First-principles data

r²SCAN on HSE06 geometries run on 4H-SiC, H interstitial defect neighboring a vanadium atom occupying a Si lattice site, 4H polytype, charge -2, spin 1, on the quasi-cubic site of Si, about Cs symmetry, nucleus: V with 1 H at 1.70 Å and 4 C at 2.05 to 2.10 Å, part of the defect and with the most spin (remark: transition-metal guests' couplings missed their lab check; the orbital term is left out, and may be large) finished: A_iso(⁵¹V) = -26.7 MHz, dipolar ⁵¹V hyperfine coupling T (A∥ = a_iso + 2T) = 9.08 MHz